Task: estimate the DFT-PBEsol result for BaO2 in Cmcm.
Answer: bulk modulus B0 32 GPa
When BaO2 (I4/mmm) is measured, the bulk modulus is 105 GPa.

Task: estimate the DFT-HSE06 result for tetragonal NbRh₂Hg in No. 139.
Answer: bulk modulus B0 226 GPa

Q: What does PET-OMat-S (machine-learned potential) give for triclinic Ta₂VRu₃Co₃Pt₃ in No. 2?
A: The bulk modulus B0 is 239 GPa.

Task: estimate the MACE-MPA-0 (machine-learned potential) result for rhombohedral MnFe₂Zn₄ in No. 166.
Answer: bulk modulus B0 99 GPa

Task: estimate the DFT-PBEsol result for cubic K₂CdZnF₆ in No. 225.
Answer: bulk modulus B0 71 GPa

Task: estimate the DFT-PBEsol result for MgScInZn in Pmmm.
Answer: bulk modulus B0 67 GPa

Q: What does MACE-MPA-0 (machine-learned potential) give for monoclinic CsLiCd₃O₄ in No. 8?
A: The bulk modulus B0 is 59 GPa.

Task: estimate the DFT-r2SCAN result for TiTaNb2 in F-43m.
Answer: bulk modulus B0 166 GPa

Task: estimate the DFT-HSE06 result for hexagonal Ru₅Cu in No. 189.
Answer: bulk modulus B0 323 GPa

Task: estimate the DFT-PBEsol result for Ga2Al3Sb5 in Imm2.
Answer: bulk modulus B0 53 GPa

Q: What does PET-OMAD-S (machine-learned potential) give for orthorhombic ZrSn₂SiO₈ in No. 35?
A: The bulk modulus B0 is 210 GPa.

Task: estimate the DFT-PBEsol result for hexagonal RbAgSe in No. 194.
Answer: bulk modulus B0 32 GPa

Q: What does PET-OMAD-S (machine-learned potential) give for tetragonal ordered Sn₀.₂₅Si₀.₇₅S₂ in No. 81?
A: The bulk modulus B0 is 21 GPa.

Q: What does PET-OMat-S (machine-learned potential) give for tetragonal Fe₂Rh₆AlGa₃ in No. 107?
A: The bulk modulus B0 is 181 GPa.

Q: What does PET-OMAD-S (machine-learned potential) give for orthorhombic Y₄As₃S in No. 65?
A: The bulk modulus B0 is 81 GPa.

Task: estimate the DFT-r2SCAN result for TiIrGe in F-43m.
Answer: bulk modulus B0 177 GPa

Task: estimate the DFT-PBEsol result for monoclinic ordered MoSi₀.₅Ge₁.₅ in No. 8.
Answer: bulk modulus B0 189 GPa

Task: estimate the DFT (LDA) result for orthorhombic MgRuSn in No. 47.
Answer: bulk modulus B0 108 GPa

Q: What does DFT-PBEsol give for trigonal CrHfAs₂ in No. 164?
A: The bulk modulus B0 is 123 GPa.

Task: estimate the PET-OMAD-S (machine-learned potential) result for trigonal CsTl₂I₃ in No. 164.
Answer: bulk modulus B0 14 GPa

Task: estimate the DFT-HSE06 result for CsScCdCl6 in P312.
Answer: bulk modulus B0 15 GPa

Q: What does DFT-PBEsol give for triclinic MgZnCdSe₃ in No. 1?
A: The bulk modulus B0 is 54 GPa.

Task: estimate the DFT-PBEsol result for monoclinic Tl₂Li₃I₅ in No. 12.
Answer: bulk modulus B0 17 GPa

Task: estimate the DFT-PBEsol result for hexagonal TiAu₅ in No. 189.
Answer: bulk modulus B0 175 GPa

Task: estimate the DFT-PBEsol result for tetragonal CsRbLi₂Se₂ in No. 99.
Answer: bulk modulus B0 21 GPa

Q: What does PET-OMAD-S+D3(BJ) (machine-learned potential) give for trigonal Ga₂AlNP₂ in No. 156?
A: The bulk modulus B0 is 103 GPa.

Task: estimate the MACE-MPA-0 (machine-learned potential) result for MnPd5 in P4/mmm (remark: not the ground state).
Answer: bulk modulus B0 143 GPa

Q: What does HSE12 give for cubic Mn₂FeIn in No. 216 (remark: not the ground state; doubtful)?
A: The bulk modulus B0 is 77 GPa.

Q: What does DFT-PBEsol give for In6NP4As in R3?
A: The bulk modulus B0 is 70 GPa.

Task: estimate the SevenNet-0 (machine-learned potential) result for monoclinic Ta₂AgPd₃ in No. 6.
Answer: bulk modulus B0 177 GPa

Q: What does DFT-PBEsol give for cubic IrGe₂ in No. 225?
A: The bulk modulus B0 is 157 GPa.

Q: What does SevenNet-l3i5+D3(BJ) (machine-learned potential) give for rhombohedral ordered In₀.₅Ga₀.₅S in No. 160?
A: The bulk modulus B0 is 34 GPa.